Within MVS, Sr2Y2LiAgSe6 (space group Amm2) is found to have a harmonic average of the effective mass of holes over crystal directions of 0.611 mₑ.
Within LDA, Nb4N4SO3 (space group P1) is found to have a harmonic average of the effective mass of holes over crystal directions of 0.967 mₑ and an enthalpy of mixing ΔH_mix from the P21/c end members NbNO and NbNS of 112.7 meV per atom.